First-principles data

Compound, Space group, Method, Formation energy [eV atom⁻¹]
ordered BaSn0.5Ge0.5, Amm2, MS2, -0.69
Cu2 O2 Pb1 Se2 Sr1, P3m1, rVV10, -1.05
ordered TiS1.5Se0.5, Pm, vdW-DF-cx, -1.47
Cl1 F1 K1, I4/mmm, r²SCAN, -2.03